PET-OMat-S (machine-learned potential) gives chalcopyrite AgTe₂Tl a single-crystal elastic constant C44 of 17.45 GPa, a Poisson's ratio from the Hill-averaged bulk and shear moduli of 0.337, a speed of sound (longitudinal, polycrystalline) of 2.735 km/s, a polycrystalline shear wave velocity of 1.355 km/s and a ΘD (elastic) of 136.7 K. HSE12 predicts that monoclinic Cd₂Ga₂Sn₃ intermetallic (space group C2/c) (P-1 order with 75% unlike pairs) (remark: doubtful: it includes the strain energy of another functional's geometry) has a total energy with respect to the P1̄ configuration with 50% unlike-atom pairs of -0.429 meV atom⁻¹. r2SCAN-L gives trigonal hafnium indium gallium nitride Hf₆InGaN (space group P3m1) a volume of 18.9 Å3/atom. r2SCAN predicts that orthorhombic Pb₂SSe₄Te₃Zn₆ (space group Fmm2) (remark: doubtful: two programs disagree under PBEsol) has a CBM effective mass of 0.41 m₀. optB88-vdW gives monoclinic lithium hydrogen selenide (space group Cc) a ΔEf of -0.75 eV per atom. PBEsol predicts that orthorhombic Pt₂PbSn intermetallic (space group Fdd2) has a frequency of the lowest Γ-point optical mode (negative values denote imaginary frequencies) of 42.87 cm^-1. rSCAN predicts that orthorhombic barium bismuth copper telluride BaBiCuTe₃ (space group Cmcm) has a theoretical direct band gap of 1.024 eV. rVV10 gives tetragonal manganese cobalt germanide Mn₂CoGe (space group P4/mmm) (-1.5% biaxial strain in the (001) plane) a DOS near EF (about ±0.2 eV) of 0.817 states/eV per atom, a mean carrier speed at the Fermi energy of 2.157 10⁵ m/s, a near-EF spin polarization of -31.35 %, a largest atomic spin magnetic moment of 2.192 μ_B, a magnetocrystalline anisotropy K per atom (K > 0 for an easy axis) of 0.075 meV atom⁻¹ and a Ku of 0.994 MJ/m³.